Calculated properties

Task: estimate the r²SCAN+rVV10+SOC result for Sc3InS6 [R3].
Answer: mean atomic volume 21.3 Å^3/atom